First-principles data

Task: estimate the r2SCAN+rVV10 result for cubic Cs<sub>3</sub>BiSe<sub>3</sub> in No. 198.
Answer: conduction-band density-of-states effective mass 8.2 m_e, electron effective density of states (Nc) at 300 K 5.9e+20 cm^-3, E<sub>CB2</sub> − E<sub>CB1</sub> 0.00 eV, hole effective mass m<sub>h</sub>* 14 m_e, valence-band density-of-states effective mass 15 m_e and effective valence band density of states (300 K) 1.5e+21 cm^-3